Calculated properties

Compound; Symmetry; System; Method; IP [eV]; experiment
cubic WO3 (tungsten trioxide); No. 227; (1 0 0)-oriented surface; r²SCAN+U; 8.78; -
orthorhombic CaLaAgSe2S; No. 62; (1 0 1)-oriented surface; DFT-r2SCAN; 5.27; -
alpha-PbO2-type magnesium fluoride; -; (1 1 0)-oriented surface; DFT-r2SCAN; 9.03; -
monoclinic LiMgGeSi2N5; No. 4; (1 0 -1)-oriented surface; DFT-r2SCAN; 4.39; -
monoclinic SiO2 (silica); No. 9; (0 1 0)-oriented surface; DFT-r2SCAN; 7.73; SiO2 (amorphous): ionisation energy 9.4 eV
rhombohedral CaSi(BO3)2; No. 148; (10-14)-oriented surface; DFT-r2SCAN; 6.97; -
orthorhombic CuPtO2; No. 53; (1 1 1)-oriented surface; r²SCAN+rVV10; 5.62; -
defect chalcopyrite CdAl2Te4; -; (1 0 0)-oriented surface; r²SCAN+rVV10; 5.59; -
orthorhombic AlGe2As; No. 25; (0 1 0)-oriented surface; DFT-r2SCAN; 4.76; -
monoclinic ordered Zr0.5Ti0.5O2; No. 13; (0 1 0)-oriented surface; r²SCAN+rVV10; 8.31; -
triclinic Te2Se4; No. 2; (0 1 0)-oriented surface; r²SCAN+rVV10; 5.17; -
monoclinic Bi8TiF6; No. 12; (2 0 -1)-oriented surface; DFT-r2SCAN; 4.70; -
tetragonal LaZnSbO; No. 129; (1 0 2)-oriented surface; r²SCAN+rVV10; 3.50; -
cubic LiSbSe2; No. 227; (1 0 0)-oriented surface; DFT-r2SCAN; 4.74; -
monoclinic CsRbZrTe3; No. 14; (1 0 0)-oriented surface; DFT-r2SCAN; 3.74; -
trigonal BiGeAsO6; No. 149; (11-22)-oriented surface; DFT-r2SCAN; 6.94; -